Computed values

| crystal | space group | case | functional | energy relative to the P$\bar{3}$m1 ordering with 10% unlike pairs [meV atom⁻¹] |
|---|---|---|---|---|
| WSTe | P-6m2 | P3m1 order with 30% unlike pairs | SevenNet-l3i5+D3(BJ) (machine-learned potential) | -13.88 |